Calculated properties

* one Ir atom on free-standing monolayer 1H-WSe2 with two neighbouring Se vacancies in the upper face, at the transition state for passing through: r2SCAN+rVV10 deformation energy of the sheet 3.29 eV
* one Zr atom on free-standing pristine monolayer 1H-MoS2, at the transition state for passing through: r2SCAN+rVV10 deformation energy of the sheet 8.49 eV
* Ar/V_C-graphene (one Ar atom, single vacancy, free-standing sheet), at the transition state for permeation: r2SCAN+rVV10 sheet deformation energy 4.07 eV, total spin magnetic moment 2 Bohr magnetons
* one Na atom on a free-standing 1H-MoTe2 sheet with an O impurity on one Te site of the upper surface, at the saddle point for penetration through the sheet: r2SCAN+rVV10 (remark: a lower path may be missing) deformation energy of the sheet 4.00 eV